Computed values

At the PBEsol level, AlBN2 in P3m1 shows a density of 3.327 g/cm³, a mean distance to the nearest neighbour of 1.641 Å, a lattice constant a of 2.851 Å, a lattice constant c of 4.665 Å and a mean distance from the Al site to its 4 nearest neighbours of 1.823 Å.

According to r2SCAN, NiRhPt in P3m1 has a density of 14.51 g/cm³, a mean distance to the nearest neighbour of 2.586 Å, a lattice constant a of 2.700 Å, a lattice constant c of 12.93 Å and a mean distance from the Rh site to its 12 nearest neighbours of 2.659 Å.